DFT results

TASK gives hexagonal Pt5Al (P-62m, hexagonal) a density of electronic states g(E) within roughly 0.2 eV on either side of the Fermi level of 0.823 states/eV per atom.

r2SCAN+D3(BJ)+SOC predicts that the (110) surface of IrRh4Al5 (P4/mmm) (8.4 Å film) has a density of electronic states g(E) within roughly 0.2 eV on either side of the Fermi level of 0.373 states/eV per atom.

HSEsol predicts that the (110) tetragonal Ir3Ga2Al surface (P4/mmm, tetragonal) (8.5-Å-thick slab) (remark: doubtful) has a density of electronic states g(E) within roughly 0.2 eV on either side of the Fermi level of 0.353 states/eV per atom.

r2SCAN gives the (110) A15 tungsten surface (11.6-Å-thick slab) a density of electronic states g(E) within roughly 0.2 eV on either side of the Fermi level of 0.795 states/eV per atom.

PBEsol gives the (10-10) hexagonal Ti3Cu4Si2 surface (P-62m, hexagonal) (20.9-Å-thick slab) a density of electronic states g(E) within roughly 0.2 eV on either side of the Fermi level of 0.557 states/eV per atom.

r2SCAN gives the (110) monoclinic PtPdZn4 surface (C2/m, monoclinic) (13.4-Å-thick slab) a density of electronic states g(E) within roughly 0.2 eV on either side of the Fermi level of 0.311 states/eV per atom.

rMS-RPBEl gives the (100) tetragonal Mo2RhNi surface (I4/mmm, tetragonal) (5.6-Å-thick slab) a density of electronic states g(E) within roughly 0.2 eV on either side of the Fermi level of 1.099 states/eV per atom.

MVS gives the (001) surface of Hf2Ir (I4/mmm) (5.2 Å film) a density of electronic states g(E) within roughly 0.2 eV on either side of the Fermi level of 0.776 states/eV per atom.

r2SCAN gives the (001) tetragonal YRh4Ge2 surface (P42/mnm, tetragonal) (9.6-Å-thick slab) a density of electronic states g(E) within roughly 0.2 eV on either side of the Fermi level of 0.886 states/eV per atom.

HSE06+D3(BJ) gives monoclinic TaWO4 (Cm, monoclinic) a density of electronic states g(E) within roughly 0.2 eV on either side of the Fermi level of 0.138 states/eV per atom.

r2SCAN gives the (010) orthorhombic HfNiP surface (Pnma, orthorhombic) (5.5-Å-thick slab) a density of electronic states g(E) within roughly 0.2 eV on either side of the Fermi level of 0.683 states/eV per atom.

r2SCAN gives the (001) surface of Ir2Co (I4/mmm) (10.9 Å film) a density of electronic states g(E) within roughly 0.2 eV on either side of the Fermi level of 0.980 states/eV per atom, a spin polarization near the Fermi level of -5.22 % and a largest local spin magnetic moment μ_spin of 2.090 μB.

r2SCAN gives the (110) tetragonal NbV4W5 surface (P4/mmm, tetragonal) (8.7-Å-thick slab) a density of electronic states g(E) within roughly 0.2 eV on either side of the Fermi level of 0.838 states/eV per atom.

r2SCAN predicts that the (100) surface of CoSi (Pnma) (5.3 Å film) has a density of electronic states g(E) within roughly 0.2 eV on either side of the Fermi level of 0.459 states/eV per atom, a spin polarization near the Fermi level of -30.99 % and a largest local spin magnetic moment μ_spin of 1.278 μB.

r2SCAN predicts that the (0001) hexagonal Cu3In surface (P63/mmc, hexagonal) (8.6-Å-thick slab) has a density of electronic states g(E) within roughly 0.2 eV on either side of the Fermi level of 0.357 states/eV per atom.

HSE06 predicts that the (001) tetragonal HfNbSn surface (I4/mmm, tetragonal) (15.2-Å-thick slab) has a density of electronic states g(E) within roughly 0.2 eV on either side of the Fermi level of 0.258 states/eV per atom.

r2SCAN gives tetragonal TiPtAu (P4/nmm, tetragonal) a density of electronic states g(E) within roughly 0.2 eV on either side of the Fermi level of 0.395 states/eV per atom.

TM gives monoclinic B4NP2As (Cm, monoclinic) a density of electronic states g(E) within roughly 0.2 eV on either side of the Fermi level of 0.058 states/eV per atom.

PBEsol+SOC predicts that tetragonal BaCuGe3 (I4mm, tetragonal) has a density of electronic states g(E) within roughly 0.2 eV on either side of the Fermi level of 0.228 states/eV per atom.

PBEsol gives a thin film exposing the (10-10) face of Hf6Sb2As (film thickness ~13 Å, plane indexed on the ordered lattice, Nb replacing the outermost Hf atoms) a density of electronic states g(E) within roughly 0.2 eV on either side of the Fermi level of 0.752 states/eV per atom.

r2SCAN gives the (010) surface of BaGa2Ge2 (Cmcm) (10.7 Å film) a density of electronic states g(E) within roughly 0.2 eV on either side of the Fermi level of 0.348 states/eV per atom.

r2SCAN+rVV10 gives the (001) monoclinic Mg5Pd6Sn surface (P2/m, monoclinic) (13.2-Å-thick slab) a density of electronic states g(E) within roughly 0.2 eV on either side of the Fermi level of 0.381 states/eV per atom.

HSE06 predicts that a thin film exposing the (0001) face of cobalt(III) selenide (~10 Å thick, outermost Co replaced by Fe) (remark: doubtful: the cells may differ in a second way, such as a distortion that only some of them made, so their differences needn't come from the stated change) has a density of electronic states g(E) within roughly 0.2 eV on either side of the Fermi level of 0.208 states/eV per atom.

r2SCAN+rVV10 predicts that the (100) surface of Mg2Rh2Al (P4/mbm) (6.3 Å film) has a density of electronic states g(E) within roughly 0.2 eV on either side of the Fermi level of 0.427 states/eV per atom.